DFT results

a-In$_{0.86}$Zn$_{0.14}$O$_{1.43}$ by r2SCAN+rVV10 (remark: a learned potential made the glass) → density (d) 6.792 g/cm³, elastic modulus (E) 102 GPa, average cation CN 5.41, avg. bond length 2.141 angstrom, formation energy per atom (E$_{form}$) -1.74 eV atom⁻¹
amorphous Ta$_{2}$O$_{5}$/Al$_{2}$O$_{3}$-doped HfO$_{2}$ (9.6 mol% Ta$_{2}$O$_{5}$ and 3.4 mol% Al$_{2}$O$_{3}$) by r2SCAN+rVV10 (remark: a learned potential made the glass) → density (d) 8.980 g/cm³, elastic modulus (E) 136 GPa, average cation CN 6.33, avg. bond length 2.075 angstrom, formation energy per atom (E$_{form}$) -3.57 eV atom⁻¹
a-Mg$_{0.52}$Si$_{0.38}$Ta$_{0.1}$O$_{1.31}$N$_{0.15}$ by a learned potential → mass per unit volume 3.531 g/cm³, atomic density (N) 81.14 atoms/nm³, average cation coordination 4.617
Co$_{74}$B$_{15}$Nb$_{11}$ amorphous alloy by r2SCAN (remark: a learned potential made the glass) → density (d) 8.536 g/cm³, average number of nearest neighbors per atom 12.2, avg. bond length 2.482 angstrom, formation energy per atom (E$_{form}$) 0.0219 eV atom⁻¹